Simulation summary

We ran PBE on FeMnGe4 in I422 (+2% (100) biaxial strain) and found that its density of states N(E) averaged over approximately E_F ± 0.2 eV is 0.566 states/eV per atom, its spin polarization around the Fermi energy is -27.59 % and its maximum spin magnetic moment on a single atom is 1.524 Bohr magnetons.
When a two-dimensional structure of ReMoSe4 is calculated with PBE, the density of states N(E) averaged over approximately E_F ± 0.2 eV is 0.480 states/eV per atom.
We ran PBEsol on NaCl-type vanadium monohydride and found that its density of states N(E) averaged over approximately E_F ± 0.2 eV is 0.777 states/eV per atom and its avg. Fermi velocity v_F is 3.100 10⁵ m/s.
We ran rev-vdW-DF2 on PbWS2Se2 in P2/m (+1.6% uniaxial strain along [001], other dimensions held) (remark: doubtful) and found that its density of states N(E) averaged over approximately E_F ± 0.2 eV is 0.348 states/eV per atom.
We ran SCAN on WTaSe4 in P-6m2 and found that its density of states N(E) averaged over approximately E_F ± 0.2 eV is 0.417 states/eV per atom.
When BiHg2Cl in R3m is calculated with r2SCAN, the density of states N(E) averaged over approximately E_F ± 0.2 eV is 0.185 states/eV per atom and the avg. Fermi velocity v_F is 3.313 10⁵ m/s.
We ran GFN1-xTB (tight binding) on TaSi3C2Ge2 in P3m1 and found that its density of states N(E) averaged over approximately E_F ± 0.2 eV is 0.524 states/eV per atom.
We ran AM05 on rock-salt lanthanum monosulfide in Fm-3m (external pressure of 6 GPa) and found that its density of states N(E) averaged over approximately E_F ± 0.2 eV is 0.513 states/eV per atom and its avg. Fermi velocity v_F is 7.567 10⁵ m/s.